Computed values

Formula & Space group & System & Theory & Remark & Seebeck coefficient (1e+18 cm⁻³ doping, 600 K) [uV/K] & Seebeck coefficient (1e+19 cm⁻³ doping, 600 K) [uV/K] & Seebeck coefficient (1e+20 cm⁻³ doping, 600 K) [uV/K] & Seebeck coefficient (1e+21 cm⁻³ doping, 600 K) [uV/K] \\
\hline
tetragonal LaTe$_{2}$ & P4/nmm & electron carriers & r2SCAN + spin-orbit coupling & The undoped crystal's own electrons and holes change the coefficient by 10 μV/K or more up to 10²¹ per cm³ at 300 K, up to 10²¹ at 600 K and up to 10²¹ at 900 K, and the second set's often at heavier doping and lower temperature too. Those values, of which some even have their sign reversed, hang on the overlap, and on giving electrons and holes the same relaxation time. r2SCAN can close a real gap & 2 & 2 & 2 & 4 \\
monoclinic NbOI$_{3}$ & C2 & holes in the valence band & HSE06 + spin-orbit coupling & - & 658 & 460 & 264 & 75 \\